Simulation summary

Nb₉B₂N₈ (space group P6̄m2) / r²SCAN / net spin moment: 0.00 μB/atom
Zr₈C₃N₂ (space group C2/m) / r²SCAN / net spin moment: 0.00 μB/atom
Sc3SbTe (space group P4/nmm) / r²SCAN (remark: the magnetic order is undecided) / net spin moment: 0.00 μB/atom
Sc₂MnRh (space group Fm3̄m) / r²SCAN / net spin moment: 1.00 μB/atom
MgZnAl₂GeTe₃ (space group P2₁) / HSE06 / net spin moment: 0.00 μB/atom
NaSc3Ti6Ta4NS25 (space group P3) / r²SCAN (remark: the magnetic order is undecided) / net spin moment: 0.02 μB/atom
W₉Re₂N₁₈ (space group P6̄2m) / r²SCAN (remark: the magnetic order is undecided) / net spin moment: 0.07 μB/atom
Ti₂ReBe (space group P4/mmm) / r²SCAN / net spin moment: 0.00 μB/atom
BaAc₇Sb₅Te₂Se (space group Pmmm) / r²SCAN+rVV10 / net spin moment: 0.00 μB/atom
PtTe₅ (space group P3̄m1) / r²SCAN+D4 / net spin moment: 0.00 μB/atom
Ca₃V₂O₈ (space group Fddd) / r²SCAN / net spin moment: 0.00 μB/atom
Mg₄Zn₄P₁₂ON₂₄ (space group P4̄3m) / r²SCAN+rVV10 / net spin moment: 0.00 μB/atom